{"compound": "amorphous indium gallium zinc oxide with an atomic ratio of In:Ga:Zn = 4:2:3", "system": "O atom (neighbours Ga at 1.81 Å (which has 4 O), Ga at 1.87 Å (4 O), Ga at 1.91 Å (4 O); 2.42 Å from the defect) at an O vacancy (charge +2; the missing O was bonded to 2 In and 2 Ga; nearest metals Ga at 2.3 Å, In at 2.3 Å, Ga at 2.6 Å, In at 2.6 Å and In at 3.4 Å), smeared by 1 eV, energy axis anchored to the peak position measured for ZnO", "method": "LAK with a full core hole on r2SCAN geometries", "remark": "such values missed their lab check; a learned potential made the glass", "oxygen K-edge photoabsorption onset (defined by σ reaching 0.25 Mb) [eV]": 533.14, "E_centroid (O K-edge XAS, 528–548 eV) [eV]": 538.82, "oxygen K-edge absorption peak energy (1st of 3 peaks) [eV]": 536.1, "energy position of oxygen K-edge XANES peak 2 of 3 [eV]": 538.2, "O K-edge absorption peak energy (3rd of 3 peaks) [eV]": 547.0}